{"compound": "amorphous BeO0.61N0.26 deposited on InGaSb2", "method": "r2SCAN", "remark": "a learned potential made the glass; this method failed its lab check", "volumetric mass density of the gate dielectric [g cm⁻³]": 2.335, "gate dielectric optical permittivity ε_opt": 3.076}
{"compound": "amorphous SixZr1−xO2 (x = 0.7) deposited on 1L-WS2", "method": "r2SCAN", "remark": "a learned potential made the glass; this method failed its lab check", "volumetric mass density of the gate dielectric [g cm⁻³]": 2.932, "gate dielectric optical permittivity ε_opt": 2.623}
{"compound": "amorphous Mg0.8Hf0.2O1.2 deposited on GaN", "method": "r2SCAN", "remark": "a learned potential made the glass", "volumetric mass density of the gate dielectric [g cm⁻³]": 4.739, "gate dielectric optical permittivity ε_opt": 3.189}
{"compound": "amorphous Zr0.6La0.4O1.8 on Ga2AsSb", "method": "r2SCAN", "remark": "a learned potential made the glass; this method failed its lab check", "volumetric mass density of the gate dielectric [g cm⁻³]": 5.689, "gate dielectric optical permittivity ε_opt": 4.387}
{"compound": "amorphous Ho0.9Ti0.1O1.55 deposited on Ge", "method": "r2SCAN", "remark": "a learned potential made the glass; this method failed its lab check", "volumetric mass density of the gate dielectric [g cm⁻³]": 8.104, "gate dielectric optical permittivity ε_opt": 3.922}
{"compound": "amorphous B0.6Ba0.4O1.3 on GaN", "method": "r2SCAN", "remark": "a learned potential made the glass", "volumetric mass density of the gate dielectric [g cm⁻³]": 3.440, "gate dielectric optical permittivity ε_opt": 2.477}
{"compound": "amorphous Sr0.6La0.4O1.2 deposited on InGaAs2", "method": "r2SCAN", "remark": "a learned potential made the glass; this method failed its lab check", "volumetric mass density of the gate dielectric [g cm⁻³]": 4.773, "gate dielectric optical permittivity ε_opt": 3.471}
{"compound": "amorphous Sc0.5Tb0.5O1.09N0.27 deposited on InP", "method": "r2SCAN", "remark": "a learned potential made the glass; this method failed its lab check", "volumetric mass density of the gate dielectric [g cm⁻³]": 6.039, "gate dielectric optical permittivity ε_opt": 4.570}